{"formula": "Al(CH3)3Br(ads) → Al(CH3)2Br(ads) + CH3(ads) on Mo(110)", "xc": "harmonic transition-state theory on RPBE//rev-vdW-DF2", "remark": "an adsorbate has partly split; a pose with a barely broken bond is lower; the path may rise further; only an estimate, as no saddle converged; a reactant or product has no intact minimum; further bonds break past the saddle", "base-10 logarithm of the forward reaction rate constant in s⁻¹ at 200 °C": 8.0, "base-10 logarithm of the forward reaction rate constant in s⁻¹ at 300 °C": 8.6, "base-10 logarithm of the forward reaction rate constant in s⁻¹ at 400 °C": 9.1}
{"formula": "a free-standing (111) film of 5 cation layers cut from non-polar orthorhombic (Pbcn) HfO2", "case": "indexed on a 4.9 × 5.7 × 5.2 Å cell, with 2 H2O taken up on each face per 48 Å² cell", "xc": "r2SCAN+rVV10", "remark": "not checked against measurements", "mean Bader charge of the cations in cation layer 1, counted inward from the surface and averaged over the two faces [e]": 2.65, "mean Bader charge of the cations in cation layer 2, counted inward from the surface and averaged over the two faces [e]": 2.67, "mean Bader charge of the cations in cation layer 3, counted inward from the surface and averaged over the two faces [e]": 2.67}
{"formula": "surface of dried amorphous SiO2, with exposed Si atoms under strain and 1.4 free OH per square nanometre", "case": "C atom (in C2H6Al; bonded to 3 H and Al; one of 2 alike) of reacted AlMe3 (split into C2H6Al (on O) and CH3 (on Si)), θ = 0.69 nm⁻²", "xc": "r2SCAN on r2SCAN+rVV10 geometries", "remark": "one small patch, and a learned potential made the glass; the surface is metastable, as it has a lower form; other products may be lower", "Bader charge on C in the ground state [e]": -0.68, "Q_Bader of C (final state, incl. core-hole charge) [e]": -1.38, "change in adsorbate Bader electron population from the ground state to the core-hole state (overestimates electron transfer)": 0.11, "full span of initial-state C 1s XPS shifts within the set of like atoms (highest − lowest) [eV]": 0.07}
{"formula": "an isolated pair of neutral Cd and Xe atoms", "case": "lowest electronic state found, relative to the separate atoms", "xc": "scalar-relativistic r2SCAN", "remark": "not checked against measurements", "V(r = 2.4 Å) [eV]": 2.284, "V(r = 2.6 Å) [eV]": 1.288, "V(r = 2.8 Å) [eV]": 0.725, "V(r = 3 Å) [eV]": 0.402, "V(r = 3.25 Å) [eV]": 0.184, "V(r = 3.5 Å) [eV]": 0.076}
{"formula": "contact between two (001) faces of C54-phase TiSi2 with 3.4 interfacial nitrogen atoms per square nanometer", "case": "named from the bottom of the stack upward, close-packed rows mutually parallel, a and c taken as the shortest and longest axes", "xc": "PBEsol + Landauer transport", "remark": "the same calculation in r2SCAN missed its lab check on sharp joins of pure metals; an idealized interface", "areal resistance [fΩ m²]": 1.22, "mean electron reflection probability [%]": 39.7, "specific Landauer conductance (per unit area) [×10¹⁵ S/m²]": 0.3244}
{"formula": "single gas-phase pair of neutral Si and Cs atoms", "case": "in the lowest electronic state located", "xc": "scalar-relativistic r2SCAN", "ε_HOMO(R = 1.2 Å) [eV]": -3.20, "ε_HOMO(R = 1.3 Å) [eV]": -3.20, "ε_HOMO(R = 1.4 Å) [eV]": -3.21, "ε_HOMO(R = 1.5 Å) [eV]": -3.21, "ε_HOMO(R = 1.6 Å) [eV]": -3.19, "ε_HOMO(R = 1.8 Å) [eV]": -3.10}
{"formula": "H-passivated Ge(111)", "case": "reaction Si2H6(g) + H* → Si2H5* + H2(g) (exchange with a surface group; the molecule's Si atom gives one of its own H atoms to the leaving group, and takes the surface's) at a surface Ge atom, cell cross-section 1.25 nm² parallel to the surface", "xc": "transition-state theory on ωB97M-V//r2SCAN+rVV10 with a CCSD(T) cluster correction", "remark": "not checked against measurements", "log10 of the reaction rate per free site in s⁻¹ from the gas at 1 Torr and 300 °C": -13.7, "log10 of the reaction rate per free site in s⁻¹ from the gas at 1 Torr and 400 °C": -11.0, "log10 of the reaction rate per free site in s⁻¹ from the gas at 1 Torr and 500 °C": -9.0, "base-10 logarithm of the rate constant (s⁻¹) at 300 °C, with the adsorbed state as the initial state": -6.0, "base-10 logarithm of the rate constant (s⁻¹) at 400 °C, with the adsorbed state as the initial state": -3.1, "base-10 logarithm of the rate constant (s⁻¹) at 500 °C, with the adsorbed state as the initial state": -0.9}
{"formula": "GaAs (gallium arsenide)", "case": "P_Ga, charge state +2, free-carrier scattering neglected, defect concentration 1 × 10²⁰ cm⁻³", "xc": "HSE06 (partly with r2SCAN force constants) + T-matrix and Boltzmann transport", "remark": "the same calculation in r2SCAN missed its lab check on dopants that give free carriers; the defect's scattering is probably a little low", "lattice thermal conductivity κL at 300 K including only the force-constant perturbation of the defect [W/m·K]": 36.8}
{"formula": "loss of neutral NH2 from MoCl(NH2)⁻ to form MoCl⁻ in the gas phase", "xc": "ωB97M-V//ωB97X-D3(BJ)", "remark": "not checked against measurements; a ground state's spin is unsure", "dissociation energy at 0 K [eV]": 3.37}
{"formula": "the gas-phase reaction MoOBr3 → MoOBr2 + Br", "xc": "a collision-limit estimate on PBE0-D3(BJ)", "remark": "not checked against measurements", "upper bound on log10(k∞/s⁻¹) at 200 °C": -13.1, "upper bound on log10(k∞/s⁻¹) at 300 °C": -7.9, "upper bound on log10(k∞/s⁻¹) at 400 °C": -4.3}
{"formula": "the aqueous cleavage of the Si-O bond of SiH-O at a corner of the cage Si4O6, whose other corners bear H (a cluster model of hydrogen silsesquioxane) by F⁻", "case": "3 further explicit waters, etchant at 1 mol/L, associative path", "xc": "r2SCAN-D4/SMD//B3LYP-D4", "remark": "this method missed its lab check", "ΔGRC relative to isolated reactants (T = 25 °C) [kJ mol⁻¹]": 40.8, "relative Gibbs energy of the intermediate adduct (25 °C, separated reactants taken as zero) [kJ mol⁻¹]": -5.8, "free energy of the second transition state (Si–O bond breaking) relative to the isolated reactants at 25 °C [kJ mol⁻¹]": -1.7, "G(product complex) − G(separated reactants) at 25 °C [kJ mol⁻¹]": -68.5}
{"formula": "single Cu adatom at a close-packed step on Cu(100) with Si in every other edge site", "xc": "transition-state theory on PBEsol with r2SCAN+rVV10's prefactor", "remark": "the same calculation in r2SCAN+rVV10 missed its lab check on barriers; the added element's arrangement is assumed", "hopping rate per path along the step edge, at its foot, at 25 °C [s⁻¹]": 320000, "hopping rate per path along the step edge, at its foot, at 100 °C [s⁻¹]": 8.4e+06, "hopping rate per path along the step edge, at its foot, at 250 °C [s⁻¹]": 3.4e+08, "hopping rate per path along the step edge, at its foot, at 400 °C [s⁻¹]": 2.7e+09}
{"formula": "molybdenite (molybdenum disulfide)", "sg": "No. 194", "case": "I_S", "xc": "HSE06", "remark": "a charge may not be stable; this method missed its lab check", "lowest stable charge state [e]": -1}
{"formula": "initially bare NiSi(010), in the setting Pnma, whose b is the shortest axis, after adsorbing 14.2 H per nm²", "case": "1.13 nm² cell", "xc": "RPBE//r2SCAN+rVV10", "remark": "a rebuilt layer, which a real surface needn't reach; the starting surface has a lower form", "Φ [eV]": 4.67, "work function change relative to the unmodified surface [eV]": 0.12}
{"formula": "the gas-phase ion-pair formation e⁻ + HfO2 → HfO⁺ + O⁻ + e⁻", "xc": "CCSD(T)//ωB97X-D3(BJ)", "remark": "not checked against measurements", "thermochemical threshold Eth(0 K) [eV]": 11.78}
{"formula": "monoclinic (P21/c) ZrO2 with Se on 1.56% of the anion sites", "case": "relaxed lattice, Zr32O63Se simulation cell", "xc": "HSE06", "remark": "not checked against measurements", "average high-frequency dielectric constant ε∞": 4.67}
{"formula": "pristine NiAl(110)", "case": "Si atom (bonded to H and N, and to 2 Ni of the surface) of intact adsorbed SiH3(NMe2), θ = 1.08 nm⁻²", "xc": "r2SCAN ΔSCF on r2SCAN+rVV10 geometries", "remark": "not checked against measurements", "core-level Si 2p3/2 binding-energy shift (relative to Si bonded to 3 H and N in gaseous SiH3(NMe2), after adding the adsorbate-free surface's work function) [eV]": -1.19, "initial-state part of the Si 2p3/2 shift (relative to Si bonded to 3 H and N in gaseous SiH3(NMe2), after adding the adsorbate-free surface's work function) [eV]": 2.00, "final-state (screening) part of the Si 2p3/2 shift (relative to Si bonded to 3 H and N in gaseous SiH3(NMe2), after adding the adsorbate-free surface's work function) [eV]": -3.19}
{"formula": "the L12 Al3Sc(111) / C11b WSi2(110) junction", "case": "listed from the bottom up, matched at 4:7 surface cells, strained by up to 2%, each crystal's close-packed rows turned from the last one's by 10°", "xc": "r²SCAN", "remark": "an idealized interface", "net Bader charge on the lower Al3Sc per unit interface area [e/nm²]": 6.5, "Bader-partitioned net charge per unit area of the upper WSi2 [e/nm²]": -6.5}
{"formula": "clean Ru(0001) surface versus an a-SiO2 surface with 4.1 OH groups per nm²", "case": "initial uptake of (2,4-dimethylpentadienyl)(ethylcyclopentadienyl)ruthenium after the inhibitor bis(dimethylamino)dimethylsilane (100 Pa; a full layer wherever it stays), precursor partial pressure 10 Pa", "xc": "transition-state theory on optB88-vdW//r2SCAN+rVV10 (no better than guessing on published processes)", "remark": "r2SCAN+rVV10 missed its lab check on sticking probabilities; first steps on ideal surfaces, not a film's selectivity; one patch of a glass that a learned potential made; the slab has a lower form; this approach missed its lab check on selectivity; uptake on Ru(0001) may be too high; uptake on SiO2 is rough", "log10 of the Ru(0001)/SiO2 uptake rate ratio at 150 °C": 10.3, "log10 of the Ru(0001)/SiO2 uptake rate ratio at 250 °C": 7.2, "log10 of the Ru(0001)/SiO2 uptake rate ratio at 350 °C": 5.1}
{"formula": "rhombohedral NiTe (nickel(II) telluride)", "sg": "No. 166", "case": "relaxed using the r2SCAN functional", "xc": "PBEsol", "remark": "without dispersion, so weakly bound layers or chains may lie too far apart", "ballistic conductance per unit area across the (0001) plane [×10¹⁵ S/m²]": 0.513, "ballistic conductance per unit area across the (10-10) plane [×10¹⁵ S/m²]": 0.688, "ballistic conductance per unit area across the (11-20) plane [×10¹⁵ S/m²]": 0.677, "ballistic conductance per unit area across the (10-11) plane [×10¹⁵ S/m²]": 0.681}
{"formula": "Si2N2O glass", "case": "reaction Si-O + H2O → Si-OH + H-O of one molecule with one Si-O bond, a single 1.63 Å bond, picked for its low TS energy, between the attacked Si (bound to 3 O, 1 N) and the leaving O (bound to 2 Si, bond angle 120°)", "xc": "rev-vdW-DF2 on r2SCAN+rVV10 geometries", "remark": "not checked against measurements; a learned potential made the glass", "energy of the pre-reaction complex relative to the gas-phase molecule and the bare glass [eV]": -0.60}
{"formula": "perovskite CaTiO3 with 6 Sn for Ti in 8 formula units", "case": "one quasi-random cell, stress-free, space group P21, pseudocubic axes a ≤ b ≤ c", "xc": "r2SCAN+rVV10", "remark": "not checked against measurements", "lattice parameter a [Å]": 3.912, "b [Å]": 3.914, "c [Å]": 3.916, "unit-cell volume per formula unit (V/Z) [Å^3]": 59.92, "average bond angle at the anions bridging octahedra [degrees]": 147.9, "maximum deviation from 90° of the angles between lattice vectors [degrees]": 1.6}
{"formula": "hexagonal SiC (silicon carbide)", "sg": "No. 186", "case": "4H phase, sheared along [2-1-10] on (0001), remaining stresses zero", "xc": "r²SCAN", "separation of the silicon–carbon neighbours most extended by the load when sheared to 0% strain [Å]": 1.885, "separation of the silicon–carbon neighbours most extended by the load when sheared to 1.4% strain [Å]": 1.890, "separation of the silicon–carbon neighbours most extended by the load when sheared to 3.5% strain [Å]": 1.897, "separation of the silicon–carbon neighbours most extended by the load when sheared to 7% strain [Å]": 1.909, "separation of the silicon–carbon neighbours most extended by the load when sheared to 10.5% strain [Å]": 1.922, "separation of the silicon–carbon neighbours most extended by the load when sheared to 14% strain [Å]": 1.935}
{"formula": "clean Au(111) single-crystal surface", "case": "ordered monolayer of the phosphonic acid C6H7O3P (R-PO(OH)2 → RPO3H* + ½ H2, R = phenyl), 3.92 molecules/nm², 2 per cell", "xc": "optB88-vdW on rev-vdW-DF2 geometries", "remark": "not checked against measurements; without the herringbone reconstruction", "average reaction energy per adsorbate (uncoated surface and gas as reference, negative = favourable) [eV]": -0.94}